Calculated properties

Task: estimate the GGA-PBEsol result for TlCu4Se3 (P4/mmm).
Answer: computed band gap 0.00 eV

Q: What does r2SCANh give for CoO7Si2Sr2 (P-421m, no. 113)?
A: The computed band gap is 3.81 eV.

Task: estimate the HSE result for KNaLaNbO5 (P4/nmm).
Answer: computed band gap 5.09 eV

Q: What does an optimally tuned hybrid with spin-orbit coupling give for SnGeS4 (I-4)?
A: The computed band gap is 3.60 eV.